DFT results

We ran r²SCAN on Br trapped at a vacancy of W in WC in P-6m2 (Br next to 6 C and 2 W) and found that its energy quantum of the softest of the three localised bromine vibrations with the host held fixed is 14 meV, its Br vibrational energy ħω (middle of three modes, frozen host lattice) is 18 meV and its highest Br vibrational frequency ħω in the rigid-lattice approximation is 22 meV.